Q: What does PBE give for CuLiS in P63/mmc (biaxially strained by +1% in the (0001) plane)?
A: The hole mass (harmonic mean over directions) is 0.280 m_e, the energy relative to the unstrained cell is 2.074 meV/atom and the mean in-plane stress, positive in tension is 2.147 GPa.

Task: estimate the PBE+D3(BJ) result for Mo4S6SeTe in Pm (shear strain of +0.75% between the [010] and [001] directions).
Answer: hole mass (harmonic mean over directions) 0.889 m_e, energy relative to the unstrained cell 0.068 meV/atom and shear stress 0.160 GPa

Task: estimate the LDA result for Al7As4Sb3 in R3m (ε_biax = +1% in the (0001) plane, all other strains zero).
Answer: hole mass (harmonic mean over directions) 0.263 m_e, energy relative to the unstrained cell 2.429 meV/atom and mean in-plane stress, positive in tension 1.528 GPa

Q: What does PBEsol give for zircon-type ScPO4 in I41/amd (remark: doubtful)?
A: The hole mass (harmonic mean over directions) is 2.431 m_e.

Task: estimate the r2SCAN result for TaLiN2 in R-3m.
Answer: hole mass (harmonic mean over directions) 0.374 m_e

Q: What does r2SCAN give for In2Sc5YN8 in R3m ([11-20] axis strained uniaxially by +3%)?
A: The hole mass (harmonic mean over directions) is 0.496 m_e, the energy relative to the unstrained cell is 10.89 meV/atom and the uniaxial stress, positive in tension is 9.422 GPa.

Task: estimate the PBEsol result for 27R-SiC (biaxially strained by -1% in the (0001) plane).
Answer: hole mass (harmonic mean over directions) 0.727 m_e, energy relative to the unstrained cell 3.999 meV/atom and mean in-plane stress, positive in tension -6.225 GPa
In the lab, unstrained SiC (alpha, wurtzite, P63mc) shows a hole mass of 1 m_e (300 K).

Task: estimate the PBEsol result for otavite (CdCO3) in R-3c (+1.5% biaxial strain in the (10-10) plane).
Answer: hole mass (harmonic mean over directions) 1.587 m_e

Task: estimate the PBE result for Ti3SrBa2O9 in Pmm2 (remark: doubtful).
Answer: hole mass (harmonic mean over directions) 1.271 m_e

Task: estimate the r2SCAN result for a 2D sheet of Ge2SSe.
Answer: hole mass (harmonic mean over directions) 0.115 m_e

Q: What does PBEsol give for AgYSTe in Pmm2 (remark: doubtful: the gap is so narrow that the bands may be inverted)?
A: The hole mass (harmonic mean over directions) is 0.720 m_e.

Q: What does r2SCAN give for ZnCd4S3Se2 in R3m (biaxially strained by +2.4% in the (0001) plane)?
A: The hole mass (harmonic mean over directions) is 0.351 m_e, the energy relative to the unstrained cell is 7.931 meV/atom and the mean in-plane stress, positive in tension is 2.183 GPa.

Q: What does r2SCAN give for cubic PbRbCl3 (at p = 1 GPa)?
A: The hole mass (harmonic mean over directions) is 0.187 m_e.

Task: estimate the PBEsol result for cubic double perovskite AlSr2SbO6 (remark: doubtful).
Answer: hole mass (harmonic mean over directions) 0.946 m_e

Q: What does GFN1-xTB (tight binding) give for a sheet of W2SSe3 (+0.8% uniaxial strain in its plane, at right angles to a shortest lattice vector)?
A: The hole mass (harmonic mean over directions) is 0.779 m_e, the energy relative to the unstrained cell is 0.648 meV/atom and the uniaxial stress, positive in tension is 0.838 N/m.

Task: estimate the SCAN result for GaAlO3 in R3c.
Answer: hole mass (harmonic mean over directions) 1.512 m_e

Q: What does PBEsol give for KCs3BrICl2 in P4/mmm (+3% shear strain between [001] and [100]) (remark: doubtful)?
A: The hole mass (harmonic mean over directions) is 1.022 m_e.

Q: What does GLLB-SC give for ZrSi5N8 in I-4?
A: The hole mass (harmonic mean over directions) is 2.407 m_e.

Task: estimate the PBEsol result for YTaO4 in P-4m2 (remark: doubtful).
Answer: hole mass (harmonic mean over directions) 1.285 m_e

Task: estimate the PBEsol result for B3Nb3N8 in P-6.
Answer: hole mass (harmonic mean over directions) 1.087 m_e

Task: estimate the LAK result for mullite-type Al4Bi2O9.
Answer: hole mass (harmonic mean over directions) 1.824 m_e

Q: What does revTPSS give for NbBiPb2O6 in Pmm2 (remark: doubtful)?
A: The hole mass (harmonic mean over directions) is 1.491 m_e.

Q: What does revTPSS give for GeBiSbS4 in R3m (biaxially strained by +2% in the (0001) plane) (remark: doubtful: the gap is so narrow that the bands may be inverted)?
A: The hole mass (harmonic mean over directions) is 0.700 m_e.

Q: What does r2SCAN give for Rb2PtC2 in P-3m1 (remark: doubtful)?
A: The hole mass (harmonic mean over directions) is 0.425 m_e.